Within PBEsol, tetragonal NbTi₂N₃(110) surface (I4/mmm) (4.3 Å thick) is found to have a calculated bandgap of 0.00 eV.
Within PBE+D3(BJ), Se substituting for Te (site 1 of 4) in Cd3HgTe4 (R3m) (1 in 16) (remark: doubtful: it includes the strain energy of another functional's geometry) is found to have a substitution energy of -0.13 eV.
Within LDA, orthorhombic palladium disulfide(010) surface (Pbca) (8.4 Å thick) is found to have a γ_surf of 0.80 J/m^2.
Within PBEsol, rhombohedral silver chromium disulfide(112̄0) surface (R3m) (6.9 Å thick) is found to have a total magnetic moment per atom of 0.75 μB/atom.
Within PBEsol, a neutral Au-on-Ag antisite in AuAgIn (F-43m) (24-atom cell) (remark: doubtful) is found to have an electronic DOS in a window of about ±0.4 eV centered on the Fermi energy of 0.363 states/eV per atom.
Within PBE, tetragonal Hg₂Sr₃(100) surface (P4/mbm) (13.7 Å thick) is found to have a mean distance to the closest neighbouring atom of 3.378 Å, a geometric slab thickness excluding atomic radii of 11.71 Å and a minimum atomic pair distance r_min of 3.303 Å.
A sheet of 3R-MoS2 (R3m) (5 layers) was studied in PET-OMat-S+D3(BJ) (machine-learned potential), where its cleavage energy equals 0.51 J/m^2.
Sn substituting for Ge in NaAlGe (P4/nmm) (1 in 8) was studied in LDA, where its electronic DOS in a window of about ±0.4 eV centered on the Fermi energy equals 0.181 states/eV per atom.
A neutral O monovacancy (site 6 of 6) in trigonal YLa₃O₆ (P3m1) (relative to the pure elements, supercell of 30 atoms) was studied in PBE (remark: doubtful: it includes the strain energy of another functional's geometry), where its defect formation enthalpy ΔHf equals 6.38 eV.
rhombohedral aluminum(III) oxide(112̄0) surface (R3̄) (9.6 Å thick) was studied in SevenNet-l3i5 (machine-learned potential), where its γ_surf equals 1.62 J/m^2. As measured, Al2O3 (phase not stated) has a mean surface energy of 0.905 J/m² (face).
A sheet of SiS2 (P42/nmc) (3 layers) was studied in r²SCAN+D3(BJ), where its harmonic average of the effective mass of holes over crystal directions equals 0.623 m_e.
Within r²SCAN+rVV10, orthorhombic nickel monosilicide(100) surface (Pmmn) (4.4 Å thick) is found to have a work function of 4.73 eV. As measured, NiSi (Pnma) has a work function of 4.82 eV.
Within LDA, an isolated sheet of Sn₂ZrS₆ is found to have an EA of 5.95 eV.
Within PBEsol, Bi substituting for Te in In2CTe (R3m) (1 in 7) is found to have a substitution energy of 1.14 eV.
Within r2SCAN, a neutral Si monovacancy (site 5 of 10) in triclinic PbSnSi₁₀Ge₁₂ (P1) (24 atoms per supercell) is found to have an average outward movement of the atoms coordinating the defect site of -0.281 Å and a maximum atomic displacement in the host lattice of 0.449 Å.
rhombohedral AlInPSb(112̄0) surface (R3m) (10.7 Å thick) was studied in PBEsol, where its EA equals 4.32 eV.